First-principles data

formula & symmetry & method & calculated smallest direct gap [eV] & lab value \\
\hline
monoclinic In$_{2}$S$_{3}$ & C2/m, #12 & hybrid DFT (HSE06) & 1.868 & In2S3 (β, I41/amd): smallest direct gap = 2.03 eV (300 K, optical) \\